DFT results

trigonal Hf2CP in P-3m1, No. 164 by SevenNet-0 (machine-learned potential) -> lowest zone-center optical phonon frequency (negative if imaginary) 121.8 cm-1
trigonal ZrNbCN in P3m1, No. 156, fixed VNbCN cell by DFT-r2SCAN -> room-temperature resistivity 12.7 uOhm cm